Computed values

r2SCAN gives Lu2ScAlO6 (C2/m) a lattice constant a of 9.271 Å, a lattice constant b of 5.364 Å, a lattice constant c of 5.309 Å, a density of 7.774 g/cm³, a mean distance to the nearest neighbour of 1.973 Å and a β of the conventional cell of 123.1 °. HSE06+D3 gives C9H6FNO3Se (P-1) (remark: doubtful: two programs disagree under rVV10) a lattice constant a of 5.569 Å and a lattice constant b of 7.897 Å. r2SCAN gives a sheet of Sb2S3 (-0.8% uniaxial strain along a shortest lattice vector) a lattice constant a of 3.776 Å, a lattice constant b of 11.43 Å, a mean distance to the nearest neighbour of 2.484 Å, a height between the outermost atoms of 4.777 Å, a shortest distance from S to its first shell of neighbours of 2.425 Å and a longest distance from S to its first shell of neighbours of 2.656 Å. PBEsol gives Rh2Co7Ni (P3m1) (pressurized to 20 GPa) a lattice constant a of 2.479 Å, a lattice constant c of 19.62 Å, a density of 10.77 g/cm³, a mean distance to the nearest neighbour of 2.385 Å and a mean distance from the Rh site to its 12 nearest neighbours of 2.500 Å. r2SCAN predicts that AgPtCu2 (P2/c) (+1% biaxial strain in the (001) plane) has a lattice constant a of 4.578 Å, a lattice constant b of 5.632 Å, a lattice constant c of 4.743 Å, a density of 12.48 g/cm³, a mean distance to the nearest neighbour of 2.651 Å and a shortest distance from Pt to its first shell of neighbours of 2.647 Å. r2SCAN+D3(BJ) predicts that ordered GaSe0.625S0.375 (P3m1) (+1% (0001) biaxial strain) has a lattice constant a of 3.726 Å, a lattice constant c of 31.52 Å, a density of 4.595 g/cm³, a mean distance to the nearest neighbour of 2.414 Å, a shortest distance from S to its first shell of neighbours of 2.371 Å and a longest distance from S to its first shell of neighbours of 2.372 Å. r2SCAN+D3(BJ) gives KOsOCl4 (C2/m) (under uniaxial strain of -1.6% in the [010] direction) a lattice constant a of 12.18 Å, a lattice constant b of 3.647 Å, a lattice constant c of 7.268 Å, a density of 4.195 g/cm³, a mean distance to the nearest neighbour of 2.309 Å and a shortest distance from O to its first shell of neighbours of 1.823 Å. HSE06 predicts that CaSO (Imm2) has a lattice constant a of 4.224 Å, a lattice constant b of 5.755 Å, a lattice constant c of 4.528 Å, a density of 2.659 g/cm³ and a mean distance to the nearest neighbour of 1.877 Å. r2SCAN gives ordered In0.5Al0.5Sb (R3m) (-1% (0001) biaxial strain) a lattice constant a of 4.456 Å, a lattice constant c of 22.19 Å, a density of 5.030 g/cm³, a mean distance to the nearest neighbour of 2.706 Å, a shortest distance from Al to its first shell of neighbours of 2.668 Å and a longest distance from Al to its first shell of neighbours of 2.707 Å. PBEsol predicts that CeCo3B2 (P6/mmm) has a lattice constant a of 4.964 Å, a lattice constant c of 2.995 Å, a density of 8.796 g/cm³ and a mean distance to the nearest neighbour of 2.205 Å. As measured, it has a = 5.057 Å (298 K). r2SCAN+D3(BJ) predicts that C14H12N2S4 (P-1) (pressurized to 2 GPa) has a lattice constant a of 4.068 Å, a lattice constant b of 8.628 Å, a lattice constant c of 9.431 Å, a density of 1.757 g/cm³, a mean distance to the nearest neighbour of 1.196 Å and a mean distance from the S site to its first shell of neighbours of 1.690 Å. r2SCAN gives Bi2TeO6 (Aea2) (+1.5% (001) biaxial strain) a lattice constant a of 5.465 Å, a lattice constant b of 16.95 Å, a lattice constant c of 5.356 Å, a density of 8.590 g/cm³, a mean distance to the nearest neighbour of 2.048 Å and a shortest distance from O to its first shell of neighbours of 1.877 Å.